Calculated properties

compound	space group	case	functional	remark	result	measured
BaSrPt2As2	P-3m1	-	MACE-MPA-0 (machine-learned potential)	-	elastic stiffness constant C44 28.21 GPa; Poisson's ratio (Voigt–Reuss–Hill average) 0.301; polycrystalline longitudinal sound velocity 3.657 km/s; isotropic aggregate VS 1.950 km/s; ΘD (elastic) 221.4 K	-
MoPt₂	Immm, orthorhombic	-0.5% strain applied along the [100] axis	HSE06 hybrid DFT	without LO-TO splitting	maximum zone-center phonon frequency (no LO-TO splitting) 188 cm^-1	-
Ti₃RuAl₃Sn₂	P6̄2m, hexagonal	-	MACE-MPA-0 (machine-learned potential)	-	shear modulus (VRH average) 38.33 GPa; aggregate Young's modulus Y (VRH) 102.2 GPa; elastic stiffness constant C11 154.2 GPa; elastic stiffness constant C12 90.66 GPa; elastic stiffness constant C13 81.87 GPa; elastic stiffness constant C33 115.4 GPa	-
ordered Hg₀.₂Mg₀.₈S₀.₄Te₀.₆	R3m, rhombohedral	-	HISS	-	calculated electronic band gap 1.46 eV	-
TiIrSi	P-62m	-	r2SCAN+rVV10	-	density of states within about 0.2 eV of the Fermi energy 0.570 states/eV per atom	-
Al₂Se₃	Cc, monoclinic	-	GGA-PBEsol	-	formation energy -0.81 eV atom⁻¹	formation enthalpy = -566.9 kJ/mol, or -1.175 eV/atom (monoclinic, 298.15 K)
ZnTa₂O₆	Imm2, orthorhombic	-	GGA-PBEsol	-	lowest ω_opt(Γ) (< 0 if imaginary) 88.36 cm^-1; average high-frequency dielectric constant 5.665; isotropic average of the lattice thermal conductivity tensor at 300 K 4.964 W/m-K; directionally averaged lattice thermal conductivity at 300 K without isotope scattering 4.976 W/m-K; static refractive index n(0) averaged over directions 2.380	-
Na2AuAs	Cmcm	-	r2SCAN meta-GGA	without LO-TO splitting	maximum zone-center phonon frequency (no LO-TO splitting) 232 cm^-1	-
Zr₄CuPd₃Al₄	P2/m, monoclinic	-	GGA-PBEsol	-	V/N 16.5 A^3/atom	-
Sc2Pd2LiAu	Amm2	-	HSE06 hybrid DFT	-	formation energy -0.82 eV atom⁻¹	-
ordered Ba₀.₂₅Sr₀.₂₅Ca₀.₅O	Cmmm, orthorhombic	-	TPSS	doubtful	electron band mass 0.56 mₑ	-
rock-salt NaBr	Fm3̄m, cubic	-2% strain applied along the [110] axis	PET-OMAD-S+D3(BJ) (machine-learned potential)	-	total energy per atom referenced to zero strain 0.951 meV per atom; uniaxial normal stress (compression negative) -0.622 GPa	-